Simulation summary

Calculations on Mo6SbS8 (space group R-3) with r2SCAN (remark: doubtful: it includes the strain energy of another functional's geometry) yield a ΔEf of -0.70 eV atom⁻¹.